| compound | case | functional | Mayer bond order of the shorter additional I-Zn bond between the two reactants | length of the longer additional bond between the reactants (I-Zn) [Å] | I-Zn Mayer bond index for the longer of the additional bonds between the reactant fragments | q_Hirshfeld (first reactant fragment) [e] | net spin population on the first reactant fragment |
|---|---|---|---|---|---|---|---|
| exit-channel complex of the gas-phase MoI₄ + Zn(C₂H₅)₂ → Mo(C₂H₅)I₃ + Zn(C₂H₅)I ligand exchange | spin triplet | ωB97X-D3(BJ) | 0.35 | 2.80 | 0.30 | -0.11 | 1.97 |